Computed values

tetragonal In4PtMg (I4/mcm, No. 140), (100) slab, 3.4 Å thick by GGA-PBEsol => mean NN distance 2.729 Å, vertical distance between the film's topmost and bottommost nuclei 1.954 Å, minimum distance between any two atoms 2.725 Å
inverse trirutile Cr2TeO6, (001) slab, 9.1 Å thick by HSE03 => VBM depth below vacuum 8.00 eV
tetragonal ZnAgAu2 (P4/mmm, No. 123), (110) slab, 6.3 Å thick by GGA-PBEsol (remark: doubtful) => DOS near E_F (about ±0.2 eV) 0.283 states/eV per atom
orthorhombic Bi5Ba (Immm, No. 71), (100) slab, 5.1 Å thick by r²SCAN => mean NN distance 3.139 Å, vertical distance between the film's topmost and bottommost nuclei 2.832 Å, minimum distance between any two atoms 2.965 Å
rhombohedral CuAgF6 (R-3, No. 148), (11-20) slab, 13.1 Å thick by GGA-PBEsol => WF 8.75 eV
trigonal Rb2Sb2Al2O7 (P-3m1, No. 164), Cl dopant on an O site (5-fold site), substitution level 1/14 by PBEsol+SOC => total magnetic moment per cell 1.001 Bohr magnetons, maximum site-projected spin moment 0.279 Bohr magnetons, largest single-atom μ_orb (magnitude) 0.014 Bohr magnetons
tetragonal Zn5CuIr2 (I4/mmm, No. 139), Pd dopant on an Ir site, substitution level 1/8 by r2SCAN-L => DOS near E_F (about ±0.4 eV) 0.348 states/eV per atom
tetragonal Cs2GeBr4ClI (I4mm, No. 107) by r²SCAN => enthalpy of formation -1.39 eV/atom
low-temperature orthorhombic NaCN (Pmmn), (001) surface, 19.4 Å film by GGA-PBEsol => computed minimum direct band gap 4.207 eV
orthorhombic Pt2CaSrSiGe5 (Amm2, No. 38) by r2SCAN-L => DOS near E_F (about ±0.4 eV) 0.327 states/eV per atom
RbCl2 (I4/mmm), (100) surface, 6.7 Å film by HISS => computed band-gap energy 3.70 eV
Au2Ag3 (R-3m), (10-11) surface, 9.9 Å film by HSE => computed band-gap energy 0.00 eV
rhombohedral MnTa3Mg4N8 (R-3m, No. 166), F dopant on a N site (next to 3 Mg and 3 Ta), substitution level 1/16 by r²SCAN => DOS near E_F (about ±0.4 eV) 0.256 states/eV per atom, degree of spin polarisation around E_F 22.59 %, total magnetic moment per cell 9.676 Bohr magnetons, maximum site-projected spin moment 3.984 Bohr magnetons
hexagonal WNb4C2N3 (P-6m2, No. 187), Hf dopant on a W site, substitution level 1/4 by r²SCAN (remark: doubtful) => substitution energy -2.73 eV
monoclinic Sc6SiSe3S2 (C2/m, No. 12), (010) slab, 16.8 Å thick by PET-OMAD-S (machine-learned potential) => specific surface energy 1.08 J/m^2
orthorhombic AuZnRbTe2 (Cmme, No. 67) by B3PW91 => computed band-gap energy 2.56 eV